DFT results

TaN [P-62m], Mg at an interstitial site by r2SCAN meta-GGA (remark: not checked against measurements; may not be converged with the cell's size) => heat of solution of Mg from bulk magnesium 9.91 eV
Ta2N [P-31m], interstitial In by PBEsol on r²SCAN geometries (remark: not checked against measurements) => heat of solution of In from bulk indium 9.11 eV
Nb [Im-3m], Be at an interstitial site by r2SCAN meta-GGA (remark: not checked against measurements) => heat of solution of Be from bulk beryllium 2.02 eV
Ag [Fm-3m], Bi on a lattice site by RPBE on r²SCAN geometries (remark: not checked against measurements) => heat of solution of Bi from bulk bismuth 0.48 eV